Computed values

At the r2SCAN meta-GGA level, orthorhombic ordered ZrGe<sub>0.5</sub>Si<sub>1.5</sub> in C222<sub>1</sub>, #20 shows a total magnetic moment per atom of 0.0 μ_B/atom.
At the r2SCAN+rVV10 level, tetragonal barium molybdate shows an E<sub>form</sub> of -2.8 eV atom⁻¹. As measured, it has a formation enthalpy of -370 kcal/mol (298 K).
At the r2SCAN meta-GGA level, SrCu4Ga2 in I4/mmm shows a bulk modulus B of 88 GPa.
At the r2SCAN meta-GGA level, Ho2TeS2 in Immm shows a static dielectric constant ε<sub>0</sub> of 14.